First-principles data

GaAl2Sb3 in P3m1, #156, P3m1 ordering, 33% unlike pairs
functional: DFT (PBEsol)
energy relative to the ordered P63mc structure: -0.079 meV per atom

SrCaNI in P-6m2, #187, P3m1 ordering, 0% unlike pairs
functional: PBEsol+D3
remark: doubtful: it includes the strain energy of another functional's geometry
energy relative to the ordered P63mc structure: 1.197 meV per atom